Within rev-vdW-DF2, the band of the O-H stretch of hydrogen-bonded OH bonded to Si (one mode per cell) at the reacting site before the step O-MoCl4* + H2O → O-MoCl3(OH)* + HCl (earlier: MoCl5 binds at O-H and loses Cl as HCl) on α-cristobalite SiO<sub>2</sub>(101) surface with 4.9 single silanol groups per nm² (cell area 1.6 nm²) (remark: such values missed their lab check in r2SCAN+rVV10) is found to have a wave number (harmonic) of 3485 cm-1.